First-principles data

Calculations on trigonal TiMoN2 (P3m1, no. 156) with DFT-PBE yield an enthalpy of formation of -0.80 eV per atom.
With PET-OMat-S (machine-learned potential), we obtain for IrPdSi2 (Pmc21) an enthalpy of formation of -0.63 eV per atom.
Calculations on rocksalt SnAs with DFT (r2SCAN) yield an enthalpy of formation of -0.06 eV per atom.
Calculations on tetragonal ordered NiGa0.25Al0.75 (P4/mmm, no. 123) with DFT-PBE (remark: doubtful: it includes the strain energy of another functional's geometry) yield an enthalpy of formation of -0.57 eV per atom.